With PBEsol + harmonic transition-state theory on rescaled r2SCAN geometries and vibrations, we obtain for B migration by the interstitial mechanism in Ru2Al3 (I4/mmm) (in the fastest direction, within the (001) plane, under 1 bar each of B2H6 and H2, as if the solution stayed dilute and no compound formed) (remark: not checked against measurements) a log10 P (permeability in atoms/m/s, T = 100 °C) of -7.6.